DFT results

r2SCAN+rVV10 run on C₁₀H₈N₂O₂S₂Sn in P-1, #2 finished: N 2p PDOS per atom integrated over occupied states = 2.2, N 2p-band center vs. VBM (occupied states) = -6.77 eV, H 1s PDOS per atom integrated over occupied states = 0.6, H 1s-band center vs. VBM (occupied states) = -6.30 eV, Sn 5s PDOS per atom integrated over occupied states = 1.7, Sn 5s-band center vs. VBM (occupied states) = -4.30 eV